rev-vdW-DF2 run on trigonal Hf4Se7Te in P3m1, Cl at the Se position (Cl(Se)) (site 4 of 7), 1 in 21 finished: N(E) within ~0.4 eV of E_F = 0.256 states/eV per atom
HSE06 run on La3Pt4Zn4 in C2/m finished: N(E) within ~0.4 eV of E_F = 0.431 states/eV per atom
r2SCAN run on delta-AuSn in P63/mmc, Ge at the Au position (Ge(Au)), 1 in 16 finished: N(E) within ~0.4 eV of E_F = 0.351 states/eV per atom
PBEsol run on MnFe2ZnN in P4/mmm, neutral Fe-on-Zn antisite, 30-atom cell finished: N(E) within ~0.4 eV of E_F = 0.964 states/eV per atom, spin polarisation near the Fermi level = -19.79 %, total magnetic moment per cell = 28.16 Bohr magnetons, highest spin magnetic moment among all atomic sites = 3.057 Bohr magnetons
SCAN+rVV10 run on tr6-CaSi2, neutral H in an interstitial position (H(i)), 24-atom cell (remark: doubtful) finished: N(E) within ~0.4 eV of E_F = 0.228 states/eV per atom
PBEsol run on Zn2CuAg in Imma finished: N(E) within ~0.4 eV of E_F = 0.265 states/eV per atom, highest zone-center phonon frequency of the computed cell = 236.0 cm⁻¹
rev-vdW-DF2 run on tetragonal MgNiAu6 in P4/mmm, Ca at the Mg position (Ca(Mg)), 1 in 4 finished: N(E) within ~0.4 eV of E_F = 0.515 states/eV per atom
PBEsol run on Ca3AuSn3Ge2 in P31m, Na substituting for Ca, 1 in 9 finished: N(E) within ~0.4 eV of E_F = 0.391 states/eV per atom